First-principles data

compound	system	method	remark	direct multiphonon hole capture cross-section at 300 K, charge state -3 [cm²]
baddeleyite-type HfO2	H_i–C_O center, on the O site with 4 Hf neighbours at a mean 2.20 Å, net spin 1 μB at charge -2 and 0 μB at charge -3	r²SCAN + one-dimensional multiphonon theory with HSE06 coupling	one charge is never the lowest (negative U); the pair isn't bound at some charges; the host also self-traps holes; from an extrapolated curve; other routes probably dominate; such values missed their lab check badly, and real capture can be far faster	3.2e-21